Simulation summary

Q: What does PBEsol give for VFeIrNi (Pmmm) (-1% biaxial strain in the (001) plane) (remark: doubtful)?
A: The longest distance from V to its first shell of neighbours is 2.578 Å and the strain normal to the (001) plane is 0.908 %.